First-principles data

ordered Cs₀.₇₅Rb₁.₂₅O in Cm was studied in DFT-LDA, where its effective mass of electrons equals 0.31 m0.
Within r2SCAN+D4+SOC, a free-standing 2D crystal of matlockite-type SrFI (2 layers) is found to have an effective mass of electrons of 0.41 m0.
Hf₃S₄Se₂ in C2/m was studied in PBE+D3(BJ) (remark: doubtful), where its effective mass of electrons equals 0.50 m0.
A sheet of Sn2BiSb3Te8 in Pm (2 layers) was studied in DFT-LDA, where its effective mass of electrons equals 0.09 m0.
Within DFT-LDA, a sheet of BN in P-6m2 (4 layers) (remark: doubtful) is found to have an effective mass of electrons of 0.51 m0.
A free-standing 2D crystal of 4H-plumbous iodide (3 layers) was studied in GLLB-SC, where its effective mass of electrons equals 0.28 m0.
Within LDA (VWN), ordered In₀.₅Ga₀.₅S₀.₅Se₀.₅ in R3m is found to have an effective mass of electrons of 0.11 m0.
Within DFT (PBEsol), SnGe2Si21 in Cm (remark: doubtful: the gap is so narrow that the bands may be inverted) is found to have an effective mass of electrons of 0.29 m0.
Within mBJ, ordered In₁.₅Al₀.₅O₃ in R3 is found to have an effective mass of electrons of 0.31 m0.
KLaC₂O₆ in Pmn2₁ was studied in DFT (PBEsol), where its effective mass of electrons equals 1.53 m0.
MoWO4Cl4 in Pm was studied in rev-vdW-DF2 (remark: doubtful), where its effective mass of electrons equals 0.99 m0.
Within r2SCAN meta-GGA, a free-standing 2D crystal of molybdic anhydride-II in P2₁/m (3 layers) is found to have an effective mass of electrons of 0.68 m0.
Within r2SCAN meta-GGA, Cd₂Zn₄S₃TeSe₂ in Cm is found to have an effective mass of electrons of 0.14 m0.
Within DFT-LDA, ordered Sc₀.₆In₀.₄N in C2/m is found to have an effective mass of electrons of 0.47 m0.
Within BLYP, Cs₄HFI₂ in Cmmm is found to have an effective mass of electrons of 0.56 m0.
ScInO₃ in Pna2₁ was studied in SCAN, where its effective mass of electrons equals 0.38 m0.